{"compound": "Cd5S4Se", "space_group": "I-4", "method": "BEEF-vdW", "remark": "doubtful: it includes the strain energy of another functional's geometry", "formation energy from the elements [eV per atom]": -0.7}
{"compound": "Ni2H", "space_group": "No. 164", "expt.": "NiH0.5 (alloy): formation enthalpy = -2.2 kJ/mol (298 K, calorimetry)", "method": "r²SCAN+rVV10", "remark": "doubtful: it includes the strain energy of another functional's geometry", "formation energy from the elements [eV per atom]": 0.0}